At the DFT-LDA level, MnMo (Pm-3m) shows a K0 of 303 GPa.
According to DFT-LDA, a freestanding sheet of CdPSe3 (+2% in-plane biaxial strain) has a CBM depth below vacuum of 4.78 eV.
At the DFT (PBE) level, rock salt YN (No. 225) shows a GH of 120.8 GPa, a modulus of elasticity (Hill average) of 288.6 GPa, a single-crystal elastic constant C11 of 313.1 GPa, a single-crystal elastic constant C12 of 79.69 GPa and a single-crystal elastic constant C44 of 123.6 GPa.
At the rev-vdW-DF2 level, monoclinic ScSbTe3 (No. 8) (at p = 1 GPa) shows a calculated E_gap of 0.26 eV.